First-principles data

When a substitutional Mn impurity (MnSi) in c-Si (charge +1, spin 1, about Td symmetry, nucleus: Si with 4 Si at 2.35 to 2.36 Å, 3.88 Å from the atom with the most spin, mean of 12 alike) is calculated with PBEsol on HSE06 geometries (remark: may be spin-contaminated), the net spin on the atom (in its Voronoi cell) is -0.009 electrons.